DFT results

Compound, Space group, System, Functional, Remark, Result
Ta2C, P-3m1, "Ag migration by the vacancy mechanism, on Ta's site, paired with a vacancy of Ta", optB86b-vdW on r2SCAN geometries, the same calculation in r2SCAN missed its lab check, activation energy of diffusion at a fixed vacancy concentration 2.13 eV
cubic ScAl2, "Fd-3m, No. 227", v(Sc) defect, RPBE, the same calculation in r2SCAN missed its lab check on diffusion in compounds, "migration barrier 0.82 eV; activation energy of diffusion, formation plus migration (stoichiometric crystal at 300 °C) 2.66 eV"